Calculations on adsorbed cyclo-CH2CH2CHCHCH on the (321) surface of molybdenum with rev-vdW-DF2 yield a net QTAIM charge on the adsorbate of -0.68 e, a work function change upon adsorption at one adsorbate per 1.11 nm² of -0.45 eV and a highest harmonic vibrational frequency of the adsorbate of 3092 cm⁻¹. With r2SCAN meta-GGA, we obtain for an In atom (bonded to 5 O and 1 H; to 6 O without the defect; 2.35 Å from the defect) at an O vacancy holding one H (charge -1; as H on metal; the missing O was bonded to 3 In and 1 Ga; nearest metals Ga at 1.5 Å, Zn at 1.9 Å, Ga at 2.2 Å, Zn at 3.2 Å and Ga at 3.3 Å) in amorphous InGaZnO4 (a-InGaZnO4) (remark: not checked against measurements; a learned potential made the glass; metals trap two of the electrons, and in HSE06 such forms are almost never as stable as charge +1; without the cell's charged background, about 0.2 eV higher per unit of positive charge; with the core hole its sign may differ) an In 1s XPS binding energy shift (initial-state approximation) referenced to the mean of all In sites in the defect-free film of 0.62 eV and an initial-state ΔBE(In 1s) vs. the same atom without the defect of 0.20 eV. Calculations on the reaction O-H* + MoO2Br2 → O-MoO2Br* + HBr on a-Al2O3 with an OH site density of 7.2 sites/nm² (1.11 nm² cell) with rev-vdW-DF2//r2SCAN+rVV10 (remark: r2SCAN+rVV10 missed its lab check on barriers; one patch of a glass that a learned potential made; other bonds change too; the slab has a lower form) yield a transition-state energy relative to the separated reactants of -0.76 eV. Calculations on the etch step (*Si)2(*SiF)SiF → the surface without it + SiF2(g) (SiF2 leaving, with its neighbour's F; once the site has reacted with 1 F2) on clean p(2×2)-reconstructed Si(100) surface with buckled dimers (1.18 nm² cell) with r2SCAN+rVV10 (remark: for the first to leave a perfect terrace; other bonds change too) yield a zero-point energy correction to the reaction energy, products separated of -0.14 eV. With scalar-relativistic PBE0, we obtain for a free pair of neutral boron and zirconium atoms (lowest electronic state found, relative to the separate atoms) (remark: not checked against measurements) a two-body interaction energy at 0.4 Å separation of 847.9 eV, a two-body interaction energy at 0.45 Å separation of 613.8 eV, a two-body interaction energy at 0.5 Å separation of 455.1 eV, a two-body interaction energy at 0.6 Å separation of 265.5 eV, a two-body interaction energy at 0.7 Å separation of 161.5 eV and a two-body interaction energy at 0.8 Å separation of 98.10 eV. Calculations on Al(N(CH3)2)2I* → Al(N(CH3)2)I* + N(CH3)2* on the Al/Sc-terminated Al3Sc(111) surface with r2SCAN+rVV10//rev-vdW-DF2 (remark: the same calculation in rev-vdW-DF2 missed its lab check) yield an activation barrier relative to the adsorbed reactant of 0.69 eV and an ETS − E(gas-phase reactant) of -1.61 eV. Calculations on the reaction RuCp2(g) + 10 HCOOH(g) → Ru(s) + 20 CO(g) + 15 H2(g) with CCSD(T) with measured sublimation enthalpies yield a ΔH_298K for the reaction of 13.51 eV. Calculations on an N atom (bonded to 2 C and Si) of intact adsorbed SiH3(NEt2) on bare RuAl(110) surface (coverage 1.00 per nm²) with PBEsol ΔSCF on r2SCAN+rVV10 geometries (remark: not checked against measurements; at best metastable, as a reacted form is lower) yield a core-level N 1s binding-energy shift (relative to N bonded to 2 C and Si in gaseous SiH3(NEt2), after adding the adsorbate-free surface's work function) of -0.63 eV. Calculations on a free pair of neutral helium and gallium atoms (lowest electronic state found, positive if the Ga end is positive) with scalar-relativistic r2SCAN yield a dipole at 0.07 Å internuclear separation of -0.08 D, a dipole at 0.1 Å internuclear separation of -0.01 D, a dipole at 0.125 Å internuclear separation of 0.06 D, a dipole at 0.15 Å internuclear separation of 0.12 D, a dipole at 0.2 Å internuclear separation of 0.15 D and a dipole at 0.25 Å internuclear separation of 0.12 D. With r2SCAN meta-GGA, we obtain for a Ga atom (bonded to 4 O at 1.81 to 1.88 Å) in amorphous gallium zinc oxide with an atomic Ga:Zn ratio of 5:1 (defect-free, quenched sample 2) (remark: such values missed their lab check; a learned potential made the glass) a C_Q (e²qQ/h) of ⁷¹Ga of -16.7 MHz and an EFG tensor asymmetry of 0.29. With harmonic transition-state theory on rev-vdW-DF2, we obtain for the splitting of surface-bound Ti(CH3CH(CH3)OH)(NH2) into Ti(NH2) and CH3CH(CH3)OH adsorbates on the nitrogen/titanium-terminated (100) face of TiN (remark: this method missed its lab check on barriers; only an estimate, as no saddle converged; a reactant or product has no intact minimum) a log10 of the reverse rate constant in s⁻¹ at 300 °C, per site at unit coverages of 10.7. Calculations on an O atom (bonded to 2 In and 1 Ga; 2.81 Å from the defect) at interstitial H (charge +1; as a hydroxyl; nearest metals Ga at 2.4 Å, In at 2.7 Å, In at 2.8 Å, Ga at 2.9 Å and Zn at 3.0 Å) in amorphous In-Ga-Zn oxide (In:Ga:Zn = 2:1:1) with HSE06 on r2SCAN geometries (remark: such values missed their lab check; a learned potential made the glass) yield a nuclear quadrupole coupling constant C_Q of ¹⁷O of 5.29 MHz. Calculations on Ge2H6 on an otherwise clean Cu(111) surface (coverage 1.14 per nm², intact) with r2SCAN+rVV10 (remark: partly dissociated, with a bond stretched by over 18%; at best metastable, as a reacted form is lower in r2SCAN+rVV10) yield a surface deformation energy of 0.15 eV, an E(adsorbate in adsorbed geometry) − E(relaxed free adsorbate) of 2.59 eV, an adsorbate-slab interaction energy, excluding deformation energies of -4.03 eV and a ΔEc,nl on adsorption (nonlocal dispersion term) of -0.50 eV. Calculations on an O atom (neighbours Ga at 1.83 Å (which has 4 O), Zn at 2.16 Å (5 O), Zn at 2.18 Å (5 O), In at 2.19 Å (5 O); 3.35 Å from the defect) at an O vacancy (charge +2; the missing O was bonded to 2 In and 2 Zn; nearest metals Zn at 1.7 Å, In at 2.6 Å, Ga at 3.0 Å, Zn at 3.1 Å and Zn at 3.2 Å) in amorphous In-Ga-Zn-O (In:Ga:Zn = 1:1:2) (1 eV broadening, energy scale calibrated to ZnO's measured peak) with r2SCAN with half a core hole (remark: not checked against measurements; a learned potential made the glass; includes a lasting rearrangement of the glass) yield an absolute height of the 1st of 4 peaks in the oxygen K-edge absorption spectrum of 1.18 Mb, an absolute height of the 2nd of 4 peaks in the oxygen K-edge absorption spectrum of 1.05 Mb, a σ_abs at the 3rd of 4 O K-edge peaks of 0.54 Mb and an O K-edge NEXAFS peak height (absolute cross section, 4th of 4 peaks) of 0.53 Mb. With RPBE on r2SCAN geometries, we obtain for silver in place of an titanium atom in amorphous TiN (mean over sites) (remark: not checked against measurements; a learned potential made the glass; only 1 site gave a value; sites were chosen for an easy hop of the host's atom) a migration barrier into a neighboring Ti vacancy of 0.47 eV and a ΔEa vs Ti self-diffusion, vacancy hop (barrier difference − binding) of -0.23 eV. With ωB97M-V//ωB97X-D3(BJ), we obtain for the H⁺ + CHFCHCH2 + 2e⁻ channel in electron ionization of gaseous CH2FCH=CH2 (parent molecule: 3-fluoropropene) a thermochemical onset at 0 K of 16.98 eV. Calculations on the reaction SiCl2I* → SiCl2* + I* on Si-terminated C49-TiSi2(021) (axes a < c < b) with harmonic transition-state theory on rev-vdW-DF2 (remark: this method missed its lab check on barriers; the surface itself rearranges; a bond is so stretched that an adsorbate may be little more than its pieces) yield a log10 of the rate constant of the forward reaction in s⁻¹ at 200 °C of 9.5, a log10 of the rate constant of the forward reaction in s⁻¹ at 300 °C of 10.2 and a log10 of the rate constant of the forward reaction in s⁻¹ at 400 °C of 10.7. Calculations on the reaction Hf(NMe2)4 → C8H23HfN4* + H* (by C-H scission; Hf(NMe2)4 = tetrakis(dimethylamido)hafnium) on CoSi2(111) (bare, Si-Co-Si termination) (1.10 nm² cell, gas at 10 Pa) with transition-state theory on rev-vdW-DF2//r2SCAN+rVV10 (remark: this method missed its lab check on sticking probabilities; with estimated vibrations) yield an activation energy of the reaction from the adsorbed state, from the local Arrhenius slope at 250 °C of 1.16 eV, a base-10 logarithm of the unimolecular rate constant from the adsorbed state in s⁻¹ at 250 °C of 2.0, a log10(k_rev/s⁻¹) at 250 °C of 10.4 and a lg of the reactive collision probability at the surface at 250 °C of 0.0. Calculations on an O atom (bonded to 3 In and 1 Zn; 2.75 Å from the defect) at an O vacancy holding one H (charge -1; as H on metal; the missing O was bonded to 3 In and 1 Zn; nearest metals In at 1.7 Å, Zn at 2.1 Å, In at 2.5 Å, In at 2.6 Å and In at 3.4 Å) in amorphous In-Ga-Zn oxide (In:Ga:Zn = 5:1:3) with LAK on r2SCAN geometries (remark: such values missed their lab check; a learned potential made the glass; it may ionize in a larger cell; metals trap two of the electrons, and in HSE06 such forms are almost never as stable as charge +1; the sign means little, as η is near 1) yield a nuclear quadrupole coupling constant C_Q of ¹⁷O of -2.43 MHz. Calculations on the gas-phase dissociative ionization e⁻ + Mo(NtBu)Br → Mo(NtBu)⁺ + Br + 2 e⁻ with r2SCAN-D4//ωB97X-D3(BJ) (remark: not checked against measurements) yield a thermochemical onset at 0 K of 10.39 eV. With ωB97X-D3(BJ), we obtain for gaseous HfO⁺ (doublet, cation of: hafnium monoxide) a Hf–O interatomic distance of 1.689 Å. Calculations on a (Mg_Zn)₂ complex at the 180° domain wall lying in the (21-30) plane of wurtzite ZnO (an IDB* with a kink every 2½ cells, whose step moves those kinks, charge 0, defect at (0.333, 0.667, 0) and (-0.333, 0.333, -0.5) of the non-polar parent's cell, one defect per 89 Å² of wall) with LDA on r2SCAN+rVV10 geometries (remark: not checked against measurements) yield a defect–domain-wall binding energy (positive = attractive) of 0.027 eV and an absolute energy difference between the two domains of 0.000 eV. Calculations on the aqueous cleavage of the Si-C bond of Si(OH)3-CH=CH2 (a cluster model of a low-k film, as made or after a plasma) by acid hydrolysis with H3O⁺ (3 further explicit waters, etchant at 1 mol/L, direct path with no adduct) with ωB97M-V/C-PCM//B3LYP-D4 (remark: this method missed its lab check; probably too high, as the hydronium must stay beside the bond) yield a Gibbs free energy of association of the separated reactants into the reactant complex at 25 °C of 25.2 kJ mol⁻¹, a G(TS1) − G(separated reactants) for H transfer at 25 °C of 136.9 kJ mol⁻¹, a free energy ΔG_int at 25 °C of the reaction intermediate prior to bond scission relative to the free reactants of 88.8 kJ mol⁻¹, a Gibbs energy of the second transition state relative to the separated reactants (Si-O forms and Si-C breaks, 25 °C) of 90.0 kJ/mol and a relative Gibbs energy of the post-reaction complex (25 °C, separated reactants as zero) of -53.0 kJ mol⁻¹. Calculations on a vacancy on the Ga sublattice paired with the H interstitial in wurtzite gallium(III) nitride [P6_3mc, no. 186] (charge -2, atom: N with 3 Ga at 1.86 Å, 2.1 Å from the defect) with r2SCAN meta-GGA yield a net Bader charge on N in the ground state of -1.59 e and a change in N Bader charge relative to the perfect crystal of 0.02 e. With PBE0-D3(BJ)//ωB97X-D3(BJ), we obtain for the gas-phase dissociative electron attachment e⁻ + SiEt(NMe2)3 → SiEt(NMe2)2 + NMe2⁻ (remark: not checked against measurements) a thermochemical onset at 0 K of 3.53 eV. With rev-vdW-DF2 on r2SCAN+rVV10 geometries, we obtain for single Ni atom on suspended monolayer h-BN with a B monovacancy, 2% biaxial tension applied (remark: the same calculation in r2SCAN+rVV10 missed its lab check) a binding energy at the most stable site, relative to the free atom (positive = bound) of 8.14 eV, a transition-state energy relative to the isolated atom, for passage through the sheet of -7.37 eV, an energy at the most stable site relative to an adatom on the pristine sheet of -6.90 eV and an ETS for penetration vs. adatom on the pristine sheet of -6.13 eV. Calculations on Ta(NH2)(HF)F4* decomposition to Ta(NH2)F4* and HF* over the N-terminated (10-11) facet of epsilon-TaN with rev-vdW-DF2 (remark: this method missed its lab check; the barrier may be far too high, as the path may not begin at the reactant's lowest pose; no saddle, as the path falls straight to the products; a reactant or product has no intact minimum) yield an E_max(proposed path) − E(adsorbed reactant) of 0.93 eV. Calculations on an In atom (with a share of the trapped electrons; neighbours O at 2.10, 2.10 and 2.20 Å; nearest metal Ga at 2.60 Å; 2.92 Å from the defect) at interstitial H (charge -1; as a hydroxyl; nearest metals Ga at 2.5 Å, In at 2.6 Å, In at 2.8 Å, In at 2.9 Å and In at 3.0 Å) in amorphous indium gallium oxide with an atomic In:Ga ratio of 1:1 with LAK on r2SCAN geometries (remark: such values missed their lab check, which had only other elements; a learned potential made the glass; metals trap two of the electrons, and in HSE06 such forms are almost never as stable as charge +1; includes a lasting rearrangement of the glass) yield an indium-115 quadrupolar coupling C_Q of 318 MHz and an EFG tensor asymmetry of 0.66. Calculations on O vacancy in the vicinity of the a-InGaZnO4/a-SiO2 interface (model no. 2) (0.5 Å into the amorphous SiO2 from interface 2, at a site bonded to 1 Si + 2 Zn, Fermi level at the VBM of amorphous InGaZnO4, against O2 molecules) with HISS (remark: one site in one model; not checked against measurements) yield an E_f (q = +1) of 2.32 eV. With ωB97M-V without VV10//ωB97X-D3(BJ), we obtain for gaseous InI3 (name: indium triiodide) (remark: not checked against measurements) a static isotropic electronic polarizability α_iso of 21.8 Å3. With ωB97X-D3(BJ), we obtain for gaseous WO2Br2⁻ (doublet, anion of: dibromodioxotungsten) a distance between the central W atom and a coordinating O atom of 1.723 Å, a distance between the central W atom and a coordinating Br atom of 2.506 Å, an angle subtended at W by two Br atoms of 92 deg, a Br–W–O interatomic angle of 112 deg and an angle subtended at W by two O atoms of 114 deg. Calculations on the etch step (*O)SiF3 + HF(g) → *OH + SiF4(g) (HF breaking the last Si-O back bond; once the site has reacted with 2 HF) on amorphous SiO2 with a surface OH concentration of 4.1 × 10¹⁴ cm⁻² (at a site where one Si atom starts bonded to F at 1.57, F at 1.57, F at 1.57, O at 1.59 Å, 1.45 nm² cell) with r2SCAN+rVV10 (remark: not checked against measurements; a better way to the gas may need less; one patch of a glass that a learned potential made; one site of one small amorphous model; the surface is metastable, as it has a lower form) yield a desorption energy of the product molecule of 0.42 eV.